bare amorphous Al$_2$O$_3$ substrate, tricarbonyl(2,3-dimethylbutadiene)ruthenium adsorbed, A = 1.11 nm² per cell
functional: HSE06-D3(BJ)//r2SCAN+rVV10
remark: not checked against measurements; one patch of a glass that a learned potential made
non-dissociative adsorption energy (negative if bound): -1.25 eV